unsupported 12-cation-layer (011) slab cleaved from ferroelectric o-Hf$_{0.5}$Zr$_{0.5}$O$_2$ (Pca21), polar axis c, Hf and Zr in alternate planes, with 1 × (OH⁻ added on the positive face and H⁺ added on the negative face) per 37 Å² cell by r²SCAN+rVV10 (remark: not checked against measurements) => effective CN in cation plane 7, counted from the surface toward which the polarization points 6.8, effective CN in cation plane 8, counted from the surface toward which the polarization points 6.8, effective CN in cation plane 9, counted from the surface toward which the polarization points 6.8, effective CN in cation plane 10, counted from the surface toward which the polarization points 6.7, effective CN in cation plane 11, counted from the surface toward which the polarization points 6.8, effective CN in cation plane 12, counted from the surface toward which the polarization points 5.3